r2SCAN+rVV10 predicts that In$_5$N$_4$ [R3m] has a net magnetic moment of 0.00 μB/atom.
r²SCAN gives GaSrLiO$_3$ [Cc] a net magnetic moment of 0.00 μB/atom.
r2SCAN+rVV10 predicts that Ba$_4$GeP$_4$ [P-43n] has a net magnetic moment of 0.00 μB/atom.
r²SCAN gives Co2Ni3P3 [Pbam] a net magnetic moment of 0.00 μB/atom.
B3LYP predicts that Ca15Sn16TeO48 [P1] has a net magnetic moment of 0.00 μB/atom.
r2SCANh gives dicalcium stannide (Ca$_2$Sn) [Pnma] a net magnetic moment of 0.00 μB/atom.
r²SCAN predicts that BiPt$_5$Y$_{10}$ [I422] has a net magnetic moment of 0.00 μB/atom.
r²SCAN gives PaPd6Pb [P4/mmm] a net magnetic moment of 0.00 μB/atom.
PBEsol predicts that Ir$_2$OsW [P2/m] has a net magnetic moment of 0.00 μB/atom.
vdW-DF-cx predicts that boron monoselenide (BSe) [C2/m] has a net magnetic moment of 0.00 μB/atom.
r²SCAN gives Ti3GeSi2 [Pnma] a net magnetic moment of 0.00 μB/atom.
r²SCAN gives Zr2NbCo4Ge2Si2 [Immm] a net magnetic moment of 0.26 μB/atom.
r²SCAN predicts that Mo$_6$HfCs$_8$O$_{24}$ [C2/m] has a net magnetic moment of 0.00 μB/atom.
r²SCAN predicts that CaSr$_{11}$Si$_4$Se$_{10}$ [P2$_1$/m] has a net magnetic moment of 0.00 μB/atom.
r2SCAN+U+rVV10 gives Ni$_3$CaO$_7$ [R-3] a net magnetic moment of 0.00 μB/atom.
r2SCAN+U+rVV10 gives TiCr$_2$O$_8$ [P-3m1] a net magnetic moment of 0.00 μB/atom.
HSE06 predicts that Cu2HgSiS4 [Pmn21] has a net magnetic moment of 0.00 μB/atom.
r2SCAN+rVV10 gives Cs9PTe3 [Pm-3m] a net magnetic moment of 0.00 μB/atom.
r²SCAN predicts that BeIr$_2$Si [P4/mmm] has a net magnetic moment of 0.00 μB/atom.
r²SCAN gives ZnNa$_2$B$_2$O$_5$ [P-1] a net magnetic moment of 0.00 μB/atom.
r²SCAN predicts that MoLa$_{15}$O$_{16}$Se$_4$S$_8$ [Pmm2] has a net magnetic moment of 0.00 μB/atom.
r²SCAN gives CsCl-type PdMg [Pm-3m] a net magnetic moment of 0.00 μB/atom.
r²SCAN predicts that Cu$_8$Tb$_3$KSi$_8$ [P4/mmm] (remark: 4f moments left out) has a net magnetic moment of 0.00 μB/atom.
r²SCAN predicts that Ag$_3$VS$_3$O$_{12}$ [P-1] (remark: the magnetic order is undecided) has a net magnetic moment of 0.11 μB/atom.